PET-OMat-S (machine-learned potential) predicts that Mo3WN4 (space group P-6m2) (-0.8% uniaxial strain along [11-20]) (remark: without LO-TO splitting) has a maximum zone-center phonon frequency (no LO-TO splitting) of 610 1/cm. DFT (r2SCAN) gives NiAg2Cu3 (space group P2/m) (remark: without LO-TO splitting) a maximum zone-center phonon frequency (no LO-TO splitting) of 243 1/cm.